Simulation summary

InFeF3 (space group Pm-3m), Hg_In defect, substituted fraction x = 1/8
functional: r2SCAN-L
spin polarisation near the Fermi level: -99.99 %
net spin moment of the cell: 33 μB
largest spin moment on one atom: 3.768 μB

FeRh2Al8, (001)-oriented slab, approximately 11 Å thick, indexed in the ordered unit cell, with In on the outermost Al sites
functional: HISS
remark: doubtful
spin polarisation near the Fermi level: 11.83 %
largest spin moment on one atom: 2.238 μB

Ba2Cu2CoO2S2 (space group I4/mmm), Vac_Cu (q = 0) defect, 36-atom supercell
functional: DFT-PBEsol
remark: doubtful
spin polarisation near the Fermi level: -45.90 %

(001)-oriented CoCu8 surface (space group I4/mmm), d_slab = 3.6 Å
functional: DFT (r2SCAN)
spin polarisation near the Fermi level: -17.14 %
largest spin moment on one atom: 1.994 μB

(001)-oriented EuGa surface (space group C2/m), d_slab = 5.2 Å
functional: DFT-PBEsol
spin polarisation near the Fermi level: 45.06 %
largest spin moment on one atom: 6.915 μB

CrSnO2 (space group P63/mmc)
functional: r2SCAN+rVV10
spin polarisation near the Fermi level: 8.89 %
largest spin moment on one atom: 2.619 μB

Heusler TaCo2Al
functional: AM05
remark: doubtful
spin polarisation near the Fermi level: -7.24 %

Zr3Co2Zn (space group P4/mmm), Co_Zr (q = 0) defect (next to 8 Co and 6 Zr), 24-atom supercell
functional: r2SCAN+rVV10
spin polarisation near the Fermi level: 39.12 %
largest spin moment on one atom: 2.147 μB